First-principles data

We ran r2SCAN on an O atom (bonded to 1 In, 1 Ga and 1 Zn; 2.80 Å from the defect) at an O vacancy holding one H (charge -1; as H on metal; the missing O was bonded to 1 In, 1 Ga and 1 Zn; nearest metals Ga at 1.4 Å, In at 1.7 Å, Zn at 2.2 Å, Zn at 3.3 Å and In at 3.5 Å) in InGaZnO4 (amorphous) (remark: such values missed their lab check; a learned potential made the glass; metals trap two of the electrons, and in HSE06 such forms are almost never as stable as charge +1) and found that its quadrupole coupling C_Q of ¹⁷O is 4.83 MHz and its field-gradient asymmetry η is 0.72.